DFT results

- OsInO4 in No. 14: r2SCAN meta-GGA formation energy -1.36 eV per atom